Ga1 Mg2 Na1 O4 in I-42m, no. 121 by PBEsol -> E_f -2.28 eV atom⁻¹